## Hf0.5Zr0.5O2 in the monoclinic P21/c phase, film constrained in plane to the (011) net of the polar phase, biaxially strained by -2%, own lowest-energy orientation, alloy modeled by one Hf16Zr16O64 SQS
DFT-LDA results
remark: not checked against measurements
energy relative to the polar Pca21 film: -30.4 meV per formula unit

## amorphous GaZnO_x (Ga/Zn = 1/1), O atom (bonded to 1 Ga and 3 Zn at 1.87 to 2.23 Å), defect-free quenched configuration #3
HSE06 on r2SCAN geometries results
remark: such values missed their lab check; a learned potential made the glass
quadrupole coupling C_Q of ¹⁷O: -2.57 MHz

## unpassivated Cu2O(111) surface, etch step Cl2(g) → 2 Cl (each on 1 Cu), with the surface's Cu-Cu formed, and Cu-Cu and Cu-Cu parted (Cl2 breaking its Cl-Cl bond), 1.24 nm² slab model
HSE06-D3(BJ)//r2SCAN+rVV10 results
remark: not checked against measurements; its electronic state is in doubt; the surface is metastable, as it has a lower form
reaction energy (from the separated reactants to the product): -3.54 eV

## GaF3(01-12) slab with one more GaF3 unit, reaction Ga* + 3 F* + 3 CH3OH(g) → Ga(OCH3)3(g) + 3 HF(g) at the added Ga atom (originally bonded to 6 F), A = 2.01 nm² per surface cell
HSE06-D3(BJ)//r2SCAN+rVV10 results
remark: r2SCAN+rVV10 missed its lab check on which materials etch
overall reaction energy per atom removed: 3.26 eV

## amorphous indium gallium zinc oxide with an atomic ratio of In:Ga:Zn = 3:1:1, O atom (bonded to 2 In, 1 Ga and 1 Zn; 3.30 Å from the defect) at an O vacancy holding two H (charge +2; as one H on metal and a hydroxyl; the missing O was bonded to 1 In and 2 Ga; nearest metals Ga at 1.9 Å, Ga at 2.2 Å, In at 2.8 Å, In at 3.4 Å and In at 3.5 Å)
HSE06 on r2SCAN geometries results
remark: such values missed their lab check; a learned potential made the glass
quadrupole coupling C_Q of ¹⁷O: -2.11 MHz

## Si(110)–SiO2 interface, O atom (bonded to 2 Si at 1.61 to 1.62 Å with an angle of 153°; 2.5 Å from the defect's centre; 4.9 Å into the amorphous SiO2 from the other interface) at an O vacancy (charge 0; 5.5 Å into the amorphous SiO2 from the interface) in a stack
HSE06 ΔSCF results
remark: atoms' shifts narrowly missed their lab check; one small model of the interface
core-level O 1s binding-energy shift (relative to the mean line inside the amorphous SiO2 without the defect): -0.10 eV

## S_O near the a-HfO2/monolayer MoS2 interface, 3-coordinated site (all Hf) in amorphous HfO2, 0.9 Å away from interface 2
TASK results
remark: one site in one model; a nearby site is lower; a lower state of another sort isn't counted; includes a wider rearrangement of the stack; not converged with the cell's size; the same calculation in HSE06 missed its lab check
effective correlation energy U (charge +3): -2.16 eV
effective correlation energy U (charge +2): 2.66 eV

## non-crystalline InGaZnO4 carrying 6.9 OH per nm² of surface, O atom (in a molecule with no bond to the surface; bonded to C; one of 6 alike) of intact adsorbed Mo(CO)6, adsorbate coverage of 0.86 per nm²
PBEsol ΔSCF on r2SCAN+rVV10 geometries results
remark: not checked against measurements; one small patch, and a learned potential made the glass; the surface is metastable, as it has a lower form
core-level O 1s binding-energy shift (relative to O bonded to C in gaseous hexacarbonylmolybdenum): -1.16 eV

## SiO2 on Si0.5Ge0.5(001) biaxially strained to the Si lattice constant, O atom (bonded to 2 Si at 1.64 to 1.65 Å with an angle of 157°; 2.6 Å from the defect's centre; 2.2 Å into the amorphous SiO2 from the interface) at an O vacancy (charge 0; 3.0 Å into the amorphous SiO2 from the interface) in a stack
HSE06 ΔSCF results
remark: atoms' shifts narrowly missed their lab check; one small model of the interface; the alloy is an ordered stand-in
core-level O 1s binding-energy shift (relative to the same atom without the defect): -0.29 eV

## Ti on Si's site near the interface of SiO2 on the polar faces of 4H-SiC, 1.3 Å into the amorphous SiO2 from interface 2, the C face, (000-1), of 4H-SiC against SiO2, at a site bonded to 1 C + 3 O, Fermi level at the VBM of 4H-SiC, against hcp Ti and Si
r2SCAN meta-GGA results
remark: one site in one model; not checked against measurements
formation energy (charge 0): 0.53 eV
formation energy (charge -1): 3.66 eV

## 3C-SiC in F-43m, Au on C's site, charge +3
r2SCAN + T-matrix results
remark: not checked against measurements; the defect's scattering is probably a little low; a charged defect's resonance can depend on the cell's size
lowest resonant phonon-scattering frequency (sharp or broad, from the scattering phase shifts): 2.4 THz

## reaction Al(CH2CHCH2)(N(CH3)2)2* → Al(N(CH3)2)2* + CH2CHCH2* on Al-terminated Ni2Al3(10-11)
optB88-vdW//rev-vdW-DF2 results
remark: the same calculation in rev-vdW-DF2 missed its lab check; the barrier may be too low, as DFT didn't follow the whole path; the barrier may be far too high, as the path may not begin at the reactant's lowest pose
activation barrier from the adsorbed reactant: 0.62 eV
energy of the transition state relative to the gas-phase reactant: -2.85 eV

## PtF6 + CH3CH2OH → Pt(CH3CH2O)F5 + HF protolysis transition state in the gas phase, step 1 of 2 along the triplet reaction coordinate
ωB97X-D3(BJ) results
H-F distance (bond that the reaction forms): 0.95 Å
H-F Mayer bond order (bond that the reaction forms): 0.89

## ferroelectric Pca2_1 Hf0.5Zr0.5O2(001) film sandwiched between Cr(110) electrodes under short-circuit conditions, monodomain ferroelectric 8 cation layers thick, bcc Cr strained to be commensurate with it, ordered cation sublattice, sharp interfaces, zero of polarization at cubic fluorite
PBEsol with a finer k-mesh on r2SCAN+rVV10 geometries results
remark: the same calculation in r2SCAN+rVV10 missed its lab check; the electrode is strained by up to 5.4%; includes any change in the interface's bonding
change in the electron barrier on polarization switching (pointing away from the electrode minus toward it): -0.29 eV

## reaction Co(tmeda)Cl* + Al(CH3)3Cl* → Co(tmeda)(CH3)Cl* + Al(CH3)2Cl* on Co(0001), tmeda: tetramethylethylenediamine
harmonic transition-state theory on optB88-vdW//rev-vdW-DF2 results
remark: the same calculation in rev-vdW-DF2 missed its lab check on barriers; a pose with a barely broken bond is lower; a bond is so stretched that an adsorbate may be little more than its pieces; the barrier may be far too high, as the path may not begin at the reactant's lowest pose; the path's real top is probably higher; only an estimate, as no saddle converged; a reactant or product has no intact minimum
log10 of the forward rate constant in s⁻¹ (200 °C, per site at unit coverages): -0.1
log10 of the forward rate constant in s⁻¹ (300 °C, per site at unit coverages): 1.9
log10 of the forward rate constant in s⁻¹ (400 °C, per site at unit coverages): 3.3

## clean monoclinic HfO2(001) slab, surface O atom (bonded to Hf, and to Ge of the adsorbate; 0.6 Å above the adsorbate-free surface's top heavy atom) beside reacted GeH4 (split into GeH3 (on O) and H (on Hf)), adsorbate coverage of 0.95 per nm²
r2SCAN ΔSCF on r2SCAN+rVV10 geometries results
remark: its lab check passed, but had no case like this; the surface is metastable, as it has a lower form; other products may be lower
core-level O 1s binding energy (from the vacuum level of the adsorbate-free surface, calibrated to one measured line): 536.21 eV
core-level O 1s binding-energy shift (relative to the substrate's own line): 0.16 eV
initial-state part of the O 1s shift (relative to the substrate's own line): -0.25 eV
final-state (screening) part of the O 1s shift (relative to the substrate's own line): 0.41 eV